Simulation summary

Crystal & Symmetry & Theory & Position of the lowest unoccupied 4f level (r2SCAN+U) [eV] & r2SCAN+U energy of the highest occupied 4f state [eV] \\
\hline
EuNiAs & P63/mmc & r2SCAN+U, with Eu²⁺ and U = 5 eV & 9.2 & -1.0 \\
EuSiF$_6$ & R$\bar{3}$, rhombohedral & r2SCAN+U, with Eu²⁺ and U = 5 eV & 15.0 & 4.1 \\
EuZr(PO$_4$)$_2$ & C2/m, monoclinic & r2SCAN+U, with Eu²⁺ and U = 5 eV & 13.1 & 2.3 \\
Eu$_2$SiSe$_4$ & P2$_1$, monoclinic & r2SCAN+U, with Eu²⁺ and U = 5 eV & 9.9 & -0.3 \\
Eu$_2$HF$_3$ & P$\bar{6}$2m, hexagonal & r2SCAN+U, with Eu²⁺ and U = 5 eV & 12.6 & 2.3 \\
europium beryllium aluminum oxide EuBe$_3$Al$_2$O$_7$ & P1, triclinic & r2SCAN+U, with Eu²⁺ and U = 5 eV & 12.5 & 2.1 \\
EuCN$_2$ & R$\bar{3}$m, rhombohedral & r2SCAN+U, with Eu²⁺ and U = 5 eV & 12.0 & 1.5 \\
sodium europium sulfide Na$_2$EuS$_2$ & P$\bar{3}$m1, trigonal & r2SCAN+U, with Eu²⁺ and U = 5 eV & 11.3 & 1.0 \\
calcium europium chloride CaEu$_2$Cl$_6$ & P$\bar{3}$, trigonal & r2SCAN+U, with Eu²⁺ and U = 5 eV & 12.0 & 1.6 \\
Eu2TiO4 & I4/mmm & r2SCAN+U, with Eu²⁺ and U = 5 eV & 12.7 & 2.1 \\
Eu$_2$TeI$_2$ & P$\bar{3}$m1, trigonal & r2SCAN+U, with Eu²⁺ and U = 5 eV & 9.6 & -0.6 \\
NaEuPS$_4$ & Ama2, orthorhombic & r2SCAN+U, with Eu²⁺ and U = 5 eV & 10.8 & 0.3 \\